PET-OMat-S (machine-learned potential) gives SrMoNiP2 [I-4m2] a B0 of 81 GPa.
EAM (force field) gives Pt2 Ta1 W5 [#115] a B0 of 271 GPa.
PET-MAD-S 1.6 (machine-learned potential) gives Al2 Ca6 Ga1 La3 N3 [#12] a B0 of 58 GPa.
HSEsol gives Mn2 Si1 W1 [#65] a B0 of 316 GPa.